{"formula": "MgSn2F6", "sg": "Pmn21", "xc": "r²SCAN+rVV10", "D_calc [g/cm3]": 4.71, "signed distance to the hull of all other phases (positive above) [meV/atom]": 28, "cohesive energy [eV per atom]": 4.46}
{"formula": "hexagonal BiMgCdAlTe2", "sg": "P63mc, no. 186", "xc": "HSE06", "calculated band-gap energy [eV]": 1.02}